Q: What does B3LYP-D4/C-PCM with 12 explicit outer waters give for [La(NO<sub>3</sub>)(OH)(H<sub>2</sub>O)<sub>6</sub>]⁺ dissolved in water (dodecahedral, singlet, ligand bound by 1 O; ligand, in any protonation state: nitrate)?
A: The mean La–O_ligand bond distance is 2.740 angstrom, the La–O(H) bond length (avg.) is 2.458 angstrom, the La–water bond distance (avg.) is 2.642 angstrom, the number of H-bonds donated to outer-shell waters is 13 and the number of HOH···solute hydrogen bonds from the outer waters is 6.